Task: estimate the r2SCAN result for orthorhombic CsRbNa2Ti2O6 (Amm2).
Answer: average electron effective mass 1.74 mₑ

Q: What does r2SCAN give for wurtzite cadmium selenide ((10-10)-plane biaxial strain: -1%)?
A: The unit-cell parameter c is 7.013 Å, the theoretical density is 5.541 g/cc, the average nearest-neighbour interatomic distance is 2.649 Å, the distance from cadmium to the closest atom in its first coordination shell is 2.649 Å, the first-shell Cd bond distance (max.) is 2.654 Å and the relative change in the (10-10) interplanar spacing is 1.129 %.
Experimentally, unstrained CdSe (hexagonal, P63mc) has a = 4.3, c = 7.011 Å (297 K) and a density of 5.68 g/cm³ (single crystal, 293 K).

Q: What does PBEsol give for NbMnIrNi (Pmmm)?
A: The ΔHf is -0.3 eV per atom.

Task: estimate the PBEsol result for Li2SnSSe2 (Imm2) (remark: doubtful).
Answer: average electron effective mass 0.27 mₑ